Calculated properties

1. hafnium monosilicide (HfSi) (space group Fm-3m, cubic): GGA-PBEsol bulk modulus B 128 GPa
2. fluorite-type MgF2 (space group Fm-3m): GGA-PBEsol bulk modulus B 114 GPa; vs lab value: MgF2 (rutile, P42/mnm): bulk modulus = 99.63 GPa (single crystal, 298 K, isothermal, Hill average from single-crystal constants, ultrasonic pulse)
3. NbRhPt3 (space group Cmcm, orthorhombic): GGA-PBEsol bulk modulus B 280 GPa
4. Al3BP3As (space group Pmm2): GGA-PBEsol bulk modulus B 95 GPa